At the DFT-HSE06 level, the S_O–N_O complex in low quartz (silicon dioxide) (remark: the host may rearrange around N_O–S_O(+3); N_O–S_O(+3) may not be converged; shallow levels aren't counted) shows an upper limit of the stable charge-state range of 3 e.

At the DFT-HSE06 level, the N_i–Si_Ga complex in wurtzite gallium(III) nitride (remark: shallow levels aren't counted) shows an upper limit of the stable charge-state range of 2 e and a most negative stable charge state of 0 e.